Simulation summary

| compound | space group | case | functional | remark | result | expt. |
|---|---|---|---|---|---|---|
| monoclinic AgRhCa4(110) | C2/c | Ag termination above Ca | r²SCAN | - | direction-averaged surface stress (tensile positive) 0.3 N/m | - |
| In7S10 | R32 | (11-20) surface, ending in 2 S over 2 In, from the bulk band edges | HSE06 | - | E_vac − E_CBM 4.63 eV | - |
| β-Ga2O3 | C2/m | Li on Ga's site next to a vacancy of O | HSE06 | - | complex binding energy ((Li_Ga-V_O)^•• from Li_Ga^× + V_O^••, positive if bound) 1.16 eV; complex binding energy ((Li_Ga-V_O)^• from Li_Ga′ + V_O^••, positive if bound) 1.87 eV; complex binding energy ((Li_Ga-V_O)^× from Li_Ga′′ + V_O^••, positive if bound) 2.52 eV; complex binding energy ((Li_Ga-V_O)′′ from Li_Ga′′ + V_O^×, positive if bound) 0.90 eV | - |
| Ba3Bi2O7 | I4/mmm | (103) surface, ending in O over Ba and BiO and, on the other side, ending in O over BiO | r²SCAN | - | average surface formation energy 0.76 J/m^2; average of the principal surface stresses (mean of both faces, tension positive) 1.1 N/m | - |
| SnO2 | - | B migration by the interstitial mechanism, rutile, charge +3 | RPA+ on r²SCAN's orbitals | this method missed its lab check | activation energy for migration along [0 0 1] 1.01 eV | - |
| monoclinic hafnium(IV) oxide | - | N-on-O substitution | r²SCAN | N_O(+5) may not be converged | (5+/4+) thermodynamic transition level above the valence band edge -0.15 eV | - |
| 1T-hafnium(IV) selenide | - | Hf self-interstitial, in the growth that favours it most | r²SCAN+rVV10 with HSE06 band edges | further charges may be stable | formation energy with the Fermi level at midgap -0.56 eV | - |
| cubic yttrium sesquioxide | - | N-on-O substitution | r²SCAN with HSE06 band edges | - | number of unpaired electrons in the +3 charge state 2; number of unpaired electrons in the +2 charge state 1; number of unpaired electrons in the +1 charge state 0.00; number of unpaired electrons in the 0 charge state 1; number of unpaired electrons in the -1 charge state 0.00 | - |
| tetragonal AlCu2BS4 | I-4 | Be-on-B substitution | r²SCAN with HSE06 band edges | further charges may be stable | number of unpaired electrons in the 0 charge state 1; number of unpaired electrons in the -1 charge state 0.00 | - |
| CaB2O4 | Pbcn | (101) surface, ending in half a plane of O over BO, O, BO, 2 Ca, BO, O, BO and 2 O, from the bulk band edges | HSE06 | - | E_vac − E_CBM 1.05 eV | - |
| tetragonal palladium monoselenide | P42/mbc | N-on-Se substitution, site 8g at 0.4 0.9 0.25, in the growth that favours it most | r²SCAN with HSE06 band edges | - | formation energy with the Fermi level at midgap 3.70 eV | - |
| tetragonal thorium nitride bromide | P4/nmm | Nb-on-Th substitution | r²SCAN+rVV10 with HSE06 band edges | - | zero-phonon transition energy for hole capture by the q = 0 defect 1.83 eV; lattice relaxation energy for hole capture by the 0 charge state 0.44 eV; average vibrational quantum for hole capture by a center of charge 0 64 meV; lower limit on the Huang–Rhys factor for hole capture by a center of charge 0 6.9; classical barrier for nonradiative hole capture in charge state 0 1.10 eV; peak photon energy emitted if hole capture by the 0 charge state is radiative 1.39 eV | - |
| pyrochlore bismuth tin oxide(100) | Fd-3m | half a plane of Bi2Sn2 termination above O, from the bulk band edges | r²SCAN | - | E_vac − E_CBM 2.41 eV | - |
| tetragonal In2Sr4N(101) | I41/amd | Sr termination above SrN, Sr and In | r²SCAN | - | perpendicular relaxation of the outermost strontium atoms away from the slab's central plane -0.04 Å | - |
| trigonal CrTlTe2(10-10) | P-3m1 | Te termination above TlCr | r²SCAN+rVV10 | - | specific surface energy 0.53 J/m^2 | - |
| cubic ZrO2 | Fm-3m | - | r²SCAN | - | ΔE_hull 56 meV atom⁻¹; cohesive energy of the solid 7.48 eV/atom; mass density 6.21 g/cm^3 | density 5.89 g/cm³ (cubic, single crystal, synthetic gem cubic zirconia); ZrO2 (phase not stated): cohesive energy 7.6 eV per atom |